Calculated properties

According to r2SCAN+rVV10, the band of the Si-O stretch of OH bonded to Si (2 modes per cell) at the reacting site before the step O-H* + HfCl4 → O-HfCl3* + HCl on hydroxylated α-quartz SiO₂(0001) with 9.7 geminal Si–OH per nm² (1.4 nm² cell) has an average length of the bonds undergoing the stretching vibration of 1.618 Å, a bond-projected interatomic force constant in Cartesian coordinates of 27.4 eV/Å² and a relative weight of the specified vibration in the band of 71 %.